- amorphous SiO2 surface at a coverage of 4.1 OH per nm², C atom (in a molecule with no bond to the surface; bonded to H, O and 2 C) of intact adsorbed iPrOH, coverage 0.69 per nm²: r2SCAN ΔSCF on r2SCAN+rVV10 geometries (remark: not checked against measurements; one small patch, and a learned potential made the glass; the surface is metastable, as it has a lower form) core-level C 1s binding-energy shift (relative to C bonded to H, O and 2 C in gaseous iPrOH) -0.19 eV, initial-state part of the C 1s shift (relative to C bonded to H, O and 2 C in gaseous iPrOH) 0.58 eV, final-state (screening) part of the C 1s shift (relative to C bonded to H, O and 2 C in gaseous iPrOH) -0.77 eV
- hydroxylated monoclinic HfO2(-111), with 2.3 terminal OH and 2.3 bridging OH per nm², C atom (bonded to H, 2 C and Mg; one of 5 alike) of intact adsorbed MgCp2, coverage 0.76 per nm²: PBEsol ΔSCF on r2SCAN+rVV10 geometries (remark: not checked against measurements; partly dissociated, with a bond stretched by over 18%) C 1s XPS chemical shift vs. C bonded to H, 2 C and Mg in gaseous Cp2Mg -1.49 eV
- Ru(0001) surface with a 1/4 ML p(2×2) oxygen adlayer in hcp hollow sites, C atom (in C3H9Si; bonded to 3 H and Si; one of 3 alike) of reacted SiMe3Cl (split into C3H9Si (on O) and Cl (on Ru)), coverage 0.99 per nm²: RPBE ΔSCF on r2SCAN+rVV10 geometries (remark: not checked against measurements; other products may be lower) BE(C 1s) + Φ(adsorbate-free surface) − BE(C 1s, C bonded to 3 H and Si in SiMe3Cl gas) -1.14 eV
- bare CoSi2(111) slab whose topmost trilayer is Si–Co–Si, C atom (bonded to H and 2 C, and to Si and Co of the surface) of intact adsorbed MgCp2, coverage 0.91 per nm²: PBEsol ΔSCF on r2SCAN+rVV10 geometries (remark: not checked against measurements; partly dissociated, with a bond stretched by over 18%) core-level C 1s binding-energy shift (relative to C bonded to H, 2 C and Mg in gaseous MgCp2, after adding the adsorbate-free surface's work function) -0.20 eV
- clean (110) surface of molybdenum, C atom (in CH3; bonded to 3 H, and to 3 Mo of the surface) of reacted HfCp2Me2 (split into C11H13Hf (on Mo) and CH3 (on Mo)), coverage 0.89 per nm²: r2SCAN ΔSCF on r2SCAN+rVV10 geometries (remark: not checked against measurements; other products may be lower) core-level C 1s binding-energy shift (relative to C bonded to 3 H and Hf in gaseous HfCp2Me2, after adding the adsorbate-free surface's work function) 0.50 eV, initial-state part of the C 1s shift (relative to C bonded to 3 H and Hf in gaseous HfCp2Me2, after adding the adsorbate-free surface's work function) 3.16 eV, final-state (screening) part of the C 1s shift (relative to C bonded to 3 H and Hf in gaseous HfCp2Me2, after adding the adsorbate-free surface's work function) -2.66 eV
- bare, unpassivated (110) GaAs, C atom (bonded to 3 H and N; one of 2 alike) of intact adsorbed SiMe3(NMe2), coverage 0.74 per nm²: HSE06 ΔSCF on r2SCAN+rVV10 geometries (remark: not checked against measurements) C 1s core-level shift relative to C bonded to 3 H and one N in gas-phase SiMe3(NMe2) -0.54 eV
- bare, unpassivated (110) RuAl, C atom (bonded to H and 2 C, and to Ru of the surface; one of 4 alike) of intact adsorbed aniline, coverage 1.00 per nm²: RPBE ΔSCF on r2SCAN+rVV10 geometries (remark: not checked against measurements) C 1s binding energy plus the adsorbate-free surface's work function, relative to the binding energy of C bonded to H and 2 C in aniline vapor with heavy neighbors 1.39 and 1.39 Å away -1.11 eV
- amorphous Al2O3 surface at a coverage of 7.2 OH per nm², C atom (in CHF2; bonded to H and 2 F, and to O of the surface) of reacted CF2 (turned into CH2F2O (with H2O from the slab, with no bond to the surface)), coverage 0.90 per nm²: r2SCAN ΔSCF on r2SCAN+rVV10 geometries (remark: not checked against measurements; one small patch, and a learned potential made the glass; the surface is metastable, as it has a lower form; other products may be lower) C 1s binding energy shift relative to C bonded to 2 F in gas-phase CF2 -0.73 eV, initial-state contribution to the C 1s core-level shift relative to C bonded to 2 F in gas-phase CF2 1.08 eV, screening contribution to the C 1s binding energy shift with respect to C bound to 2 F atoms in gaseous CF2 -1.81 eV